DFT results

Crystal  System  Functional  Remark  Dissolution energy of bixbyite Gd2O3 with displaced host cations forming monoclinic ZrO2 [eV per Gd]  abs. change in face-to-face E_vac offset (doped vs. undoped) [eV]
free-standing (001) slab of antipolar orthorhombic (Pbca) ZrO2 with 6 cation layers  planes indexed in a 10.1 × 5.3 × 5.1 Å lattice, bare surfaces, 2 gadolinium replacing zirconium and 1 oxygen vacancy per 53 Å² cell, dopants in the middle of the film  r2SCAN+rVV10  not checked against measurements; the doped film is only metastable; includes a rearrangement of a face  0.314  0.43